First-principles data

r2SCAN+D3(BJ) run on SrCaI₃Br (C2/m, #12) finished: average distance from I to its 3 nearest neighbors = 3.200 Å, average distance from Br to its 3 nearest neighbors = 3.003 Å